Simulation summary

Within r2SCAN-D4//ωB97X-D3(BJ), gaseous TaH2F (name: fluorodihydridotantalum) (remark: the singlet is spin-contaminated, so the true gap is probably about twice this) is found to have a relative electronic energy of the singlet (triplet = 0) of 0.13 eV.
Within ωB97M-V//ωB97X-D3(BJ), gaseous PdCp⁺ (triplet, cation of: (cyclopentadienyl)palladium) (remark: the singlet is spin-contaminated, so the true gap is probably about twice this) is found to have a relative electronic energy of the singlet (triplet = 0) of 0.15 eV.
Within B2GP-PLYP-D3(BJ)//ωB97X-D3(BJ), gaseous TiCl2(NH3) (name: amminedichlorotitanium) (remark: the singlet is spin-contaminated, so the true gap is probably about twice this) is found to have a relative electronic energy of the singlet (triplet = 0) of 0.36 eV.
Within r2SCAN-D4//ωB97X-D3(BJ), gaseous WOF⁺ (triplet, cation of: fluorooxotungsten) (remark: the singlet is spin-contaminated, so the true gap is probably about twice this) is found to have a relative electronic energy of the singlet (triplet = 0) of 0.23 eV.
gaseous MoCl2(NH2)⁺ (triplet, cation of: amidodichloromolybdenum) was studied in PBE0-D3(BJ)//ωB97X-D3(BJ) (remark: the singlet is spin-contaminated, so the true gap is probably about twice this), where its relative electronic energy of the singlet (triplet = 0) equals 0.31 eV.
Within r2SCAN-D4//ωB97X-D3(BJ), gaseous RhO3⁺ (triplet, cation of: rhodium trioxide) (remark: the singlet is spin-contaminated, so the true gap may differ much; a ground state's spin is unsure) is found to have a relative electronic energy of the singlet (triplet = 0) of 0.11 eV.
Within ωB97M-V//ωB97X-D3(BJ), gaseous Mo(CO)2 (name: dicarbonylmolybdenum) (remark: the singlet is spin-contaminated, so the true gap may differ much; a ground state's spin is unsure) is found to have a relative electronic energy of the singlet (triplet = 0) of 0.13 eV.
Within ωB97M-V//ωB97X-D3(BJ), gaseous Rh(CNMe)⁺ (triplet, cation of: (methyl isocyanide)rhodium) (remark: the singlet is spin-contaminated, so the true gap is probably about twice this) is found to have a relative electronic energy of the singlet (triplet = 0) of 0.22 eV.
Within PBE0-D3(BJ)//ωB97X-D3(BJ), gaseous CBr⁻ (triplet, anion of: bromomethylidyne radical) (remark: the singlet is spin-contaminated, so the true gap is probably about twice this) is found to have a relative electronic energy of the singlet (triplet = 0) of 0.35 eV.
Within ωB97M-V//ωB97X-D3(BJ), gaseous NiCl2(PH3) (name: dichloro(phosphine)nickel) (remark: the singlet is spin-contaminated, so the true gap may differ much) is found to have a relative electronic energy of the singlet (triplet = 0) of 0.34 eV.
Within r2SCAN-D4//ωB97X-D3(BJ), gaseous Ni(OAc)⁺ (triplet, cation of: (acetato)nickel) (remark: the singlet is spin-contaminated, so the true gap may differ much) is found to have a relative electronic energy of the singlet (triplet = 0) of 0.22 eV.
gaseous Ni(iPr-amd)⁺ (triplet, cation of: (N,N'-diisopropylacetamidinato)nickel) was studied in PBE0-D3(BJ)//ωB97X-D3(BJ) (remark: the singlet is spin-contaminated, so the true gap is probably about twice this), where its relative electronic energy of the singlet (triplet = 0) equals 0.34 eV.
Within PBE0-D3(BJ)//ωB97X-D3(BJ), gaseous NbO(OMe) (name: methoxooxoniobium) (remark: the singlet is spin-contaminated, so the true gap is probably about twice this) is found to have a relative electronic energy of the singlet (triplet = 0) of 0.21 eV.
gaseous MoF3Cl2⁻ (triplet, anion of: dichlorotrifluoromolybdenum) was studied in ωB97M-V//ωB97X-D3(BJ) (remark: the singlet is spin-contaminated, so the true gap is probably about twice this), where its relative electronic energy of the singlet (triplet = 0) equals 0.33 eV.
gaseous CrO2Br⁻ (triplet, anion of: bromodioxochromium) was studied in ωB97M-V//ωB97X-D3(BJ) (remark: the singlet is spin-contaminated, so the true gap is probably about twice this), where its relative electronic energy of the singlet (triplet = 0) equals 0.36 eV.
gaseous PtCl2 (name: platinum dichloride) was studied in PBE0-D3(BJ)//ωB97X-D3(BJ) (remark: the singlet is spin-contaminated, so the true gap is probably about twice this), where its relative electronic energy of the singlet (triplet = 0) equals 0.26 eV.